First-principles data

Q: What does RPBE give for Si diffusion along the coincidence-site-lattice interface between Rh(111) and N-terminated WC-structured TaN(0001) (matched at 16:13 surface cells, rotated by 13.9°, TaN strained by 1.5% and 1.5%) (remark: the same calculation in r2SCAN missed its lab check; an idealized interface)?
A: The energy of the substitutional Si above the most stable state of Si there is 0.00 eV and the energy of the pair of substitutional Si and a vacancy on Rh sites above the most stable state of Si there is 0.07 eV.

Q: What does RPBE give for Si diffusion along the Σ11 (113)[1-10] symmetric tilt grain boundary in fcc Rh (remark: the same calculation in r2SCAN missed its lab check)?
A: The energy of the substitutional Si above the most stable state of Si there is 0.00 eV, the energy of the pair of substitutional Si and a vacancy on Rh sites above the most stable state of Si there is 1.29 eV and the energy of the Si interstitial or interstitialcy above the most stable state of Si there is 0.84 eV.

Q: What does RPBE give for Si diffusion along the Σ11 (332)[1-10] symmetric tilt grain boundary in bcc Mo (remark: the same calculation in r2SCAN missed its lab check)?
A: The energy of the substitutional Si above the most stable state of Si there is 0.00 eV, the energy of the pair of substitutional Si and a vacancy on Mo sites above the most stable state of Si there is 1.19 eV and the energy of the Si interstitial or interstitialcy above the most stable state of Si there is 0.58 eV.

Task: estimate the DFT (PBEsol) result for diffusion of Si along the Cu(111)–Ru(0001) coincidence boundary (matched at 13:12 surface cells, rotated by 16.1°, Ru strained by -2.7% and -2.7%) (remark: the same calculation in r2SCAN missed its lab check; an idealized interface).
Answer: energy of the substitutional Si above the most stable state of Si there 0.00 eV, energy of the pair of substitutional Si and a vacancy on Cu sites above the most stable state of Si there 0.79 eV and energy of the Si interstitial or interstitialcy above the most stable state of Si there 1.47 eV

Q: What does RPBE give for Si diffusion along the Σ3 (110) twist grain boundary in bcc W (remark: the same calculation in r2SCAN missed its lab check)?
A: The energy of the substitutional Si above the most stable state of Si there is 0.00 eV and the energy of the pair of substitutional Si and a vacancy on W sites above the most stable state of Si there is 2.38 eV.

Q: What does r2SCAN meta-GGA give for grain-boundary diffusion of Si along the (11-24)[1-100] symmetric tilt boundary of hcp Ru (remark: this method missed its lab check)?
A: The energy of the substitutional Si above the most stable state of Si there is 0.07 eV, the energy of the pair of substitutional Si and a vacancy on Ru sites above the most stable state of Si there is 1.43 eV and the energy of the Si interstitial or interstitialcy above the most stable state of Si there is 0.00 eV.